Computed values

| crystal | symmetry | system | theory | remark | result |
|---|---|---|---|---|---|
| Ca-Pt-Ga compound Ca3Pt2Ga9 | C2/m | neutral calcium vacancy (VCa) (12-fold site), 28-atom cell | r2SCAN+SOC | - | D(E) averaged from about 0.4 eV below to about 0.4 eV above E_F 0.304 states/eV per atom |
| Nb3Ti3Ge2Si | P-62m | - | DFT (PBEsol) | - | D(E) averaged from about 0.4 eV below to about 0.4 eV above E_F 0.795 states/eV per atom |
| MgB2S4 | I4/m | (101) surface plane, 12.3 Å film | DFT (r2SCAN) | - | E_vac − E_CBM 3.6 eV |
| AlGa3P2Sb2 | Pm | - | hybrid DFT (HSE06) | - | theoretical band gap 0.6 eV |
| full-Heusler GaMnCo2 | - | neutral manganese vacancy (VMn), 32-atom cell | DFT (PBEsol) | - | D(E) averaged from about 0.4 eV below to about 0.4 eV above E_F 0.920 states/eV per atom; spin polarisation near the Fermi level 36.73 %; net magnetic moment of the simulation cell (spin only) 27.66 μ_B; maximum local spin moment 2.579 μ_B |
| neptunium chloride (NpCl3) | P63/m | (0001) surface plane, 4.2 Å film | DFT (r2SCAN) | doubtful: it includes the strain energy of another functional's geometry | surface formation energy 0.1 J m-2 |
| cubic Laves phase Al2Yb | - | cadmium incorporated on the aluminum sublattice (CdAl), 1 in 16 | BEEF-vdW | doubtful: it includes the strain energy of another functional's geometry | substitutional energy 0.4 eV |
| tantalum tin platinum sulfide (TaSnPtS6) | P1 | niobium incorporated on the tantalum sublattice (NbTa), 1 in 4 | r2SCAN+rVV10 | doubtful: the cells may differ in a second way, such as a distortion that only some of them made, so their differences needn't come from the stated change | average distance from the impurity site to the 6 nearest atoms 2.523 Å; change in average atomic volume -0.403 % |
| hafnium vanadium oxide (HfV3O8) | Pmmm | indium incorporated on the vanadium sublattice (In_{V}) (site 1 of 3), 1 in 9 | DFT (r2SCAN) | - | lattice constant a 3.055 Å; b lattice parameter 6.479 Å; cell parameter along the c axis 6.511 Å; average distance from the impurity site to the 6 nearest atoms 2.136 Å; change in average atomic volume 2.095 % |
| potassium magnesium tin telluride (K2MgSnTe4) | I-42m | neutral potassium vacancy (VK), 32-atom cell | HSEsol | - | theoretical largest gap near E_F 1.427 eV; maximum local spin moment 0.055 μ_B |
| Cd2OSe | Cmc21 | (100) surface, 9.3 Å film | MACE-MPA-0 (machine-learned potential) | - | surface formation energy 0.4 J m-2 |
| V3Ga2 | P4/mbm | - | PET-OMat-S (machine-learned potential) | - | volume 14 Å³/atom |
| europium cobalt phosphide (EuCo2P2) | I4/mmm | nickel incorporated on the cobalt sublattice (NiCo), 1 in 10 | DFT (r2SCAN) | doubtful: it relaxed to a cell whose proportions differ from the given one's by over 8% | D(E) averaged from about 0.4 eV below to about 0.4 eV above E_F 0.976 states/eV per atom; spin polarisation near the Fermi level 56.34 %; net magnetic moment of the simulation cell (spin only) 41.47 μ_B; maximum local spin moment 6.791 μ_B |
| cesium zinc tin telluride (Cs2ZnSnTe4) | I-42m | (100) surface plane, 13.5 Å film | HSE12s+SOC | - | E_vac − E_CBM 3.7 eV |
| VMoIr6 | P-6m2 | neutral Mo-on-Ir antisite (site 2 of 2), 24-atom cell | DFT (r2SCAN) | - | D(E) averaged from about 0.4 eV below to about 0.4 eV above E_F 0.552 states/eV per atom |
| NbVB | I4/mmm | - | optB88-vdW | - | D(E) averaged from about 0.2 eV below to about 0.2 eV above E_F 0.472 states/eV per atom |
| Co2NiAl3 | P4/mmm | - | DFT (PBEsol) | - | D(E) averaged from about 0.4 eV below to about 0.4 eV above E_F 0.542 states/eV per atom |
| GaInPSb | Cm | lead incorporated on the indium sublattice (PbIn) (next to 1 P and 3 Sb), 1 in 9 | DFT (PBEsol) | - | substitutional energy 1.1 eV |
| scandium chromium aluminum sulfide (ScCr2AlS6) | R3 | gallium incorporated on the aluminum sublattice (GaAl), 1 in 4 | DFT (r2SCAN) | - | net magnetic moment of the simulation cell (spin only) 24 μ_B; maximum local spin moment 2.906 μ_B |
| Ca-Mg-Ni compound Ca2MgNi2 | Immm | (100) surface plane, 12.4 Å film | DFT (PBEsol) | - | D(E) averaged from about 0.2 eV below to about 0.2 eV above E_F 0.507 states/eV per atom |
| Y-Cu-Ga compound Y5Cu4Ga | P4/mmm | (110) surface plane, 9.7 Å film | DFT (r2SCAN) | - | surface formation energy 1.2 J m-2 |
| Zr-Pd-In compound ZrPd14In | P4/mmm | - | DFT (r2SCAN) | - | D(E) averaged from about 0.4 eV below to about 0.4 eV above E_F 0.975 states/eV per atom |
| ruthenium palladium silicide (RuPdSi4) | R-3m | neutral nitrogen interstitial defect (N_{i}), 24-atom cell, from the pure elements | PET-MAD-S 1.6 (machine-learned potential) | - | defect formation enthalpy ΔH_f 0.4 eV |
| lanthanum iridium boride (LaIr4B4) | P42/n | (001) surface plane, 5.9 Å film | DFT (PBEsol) | - | WF 4.4 eV |
| Co | P6/mmm | (10-11) surface plane, 9.8 Å film | DFT (r2SCAN) | - | D(E) averaged from about 0.2 eV below to about 0.2 eV above E_F 0.848 states/eV per atom; spin polarisation near the Fermi level -71.31 %; maximum local spin moment 2.010 μ_B |
| yttrium bismuth selenide (Y6BiSe5) | C2/m | (010) surface plane, 12.3 Å film | r2SCAN+SOC | - | D(E) averaged from about 0.2 eV below to about 0.2 eV above E_F 0.430 states/eV per atom |
| Pt3Al | Pm-3m | Ti substituting for Pt, 16.7% Ti | WC | - | D(E) averaged from about 0.4 eV below to about 0.4 eV above E_F 0.795 states/eV per atom |
| α-MoB2 | P6/mmm | (11-20) surface, 6.0 Å film | r2SCAN+rVV10 | doubtful: it includes the strain energy of another functional's geometry | surface formation energy 2.5 J m-2 |
| Pt-Ni compound Pt4Ni5 | I4/mmm | (100) surface plane, 15.6 Å film | DFT (PBEsol) | - | WF 5.0 eV |
| Mg-Sc-Mn compound MgSc2Mn | P4/mmm | (110) surface plane, 8.9 Å film | DFT (PBEsol) | - | ⟨d_NN⟩ 2.682 Å; extent of the slab's atomic coordinates along the surface normal 6.944 Å; shortest interatomic distance 2.490 Å |
| manganese gallium silicide (Mn2Ga2Si) | - | (0001)-oriented slab, about 10 Å thick (on the ordered crystal's own axes) | vdW-DF-cx | - | WF 4.6 eV |
| Pd3CuZn2 | P4/mmm | neutral Cu vacancy, 24-atom cell, from the pure elements | DFT (r2SCAN) | - | defect formation enthalpy ΔH_f 0.9 eV |